DFT results

At the r2SCAN meta-GGA level, Ba4Cu3Si (barium copper silicide) in Amm2 shows a volumetric mass density of 4.96 g/cm3, a formation energy with respect to competing phases of 79 meV per atom, a cohesive energy of 3.17 eV per atom and a total density of states (TDOS) at EF of 0.60 per eV per atom.

According to r2SCAN+U, Mg8V15O29(BO3) in P1 has a total magnetic moment per atom of 0.00 μB/atom.

According to HSE06 hybrid DFT, Si6C6H7 in Cm has a calculated energy band gap of 3.24 eV.

At the r2SCAN+rVV10 level, K3CuTe2 (potassium copper telluride) in R-3c shows an E_f of -0.90 eV per atom.